Computed values

PET-OMat-S (machine-learned potential) run on Ru4AlGe5 [#38] finished: highest zone-centre vibration of the computed cell = 322.1 cm⁻¹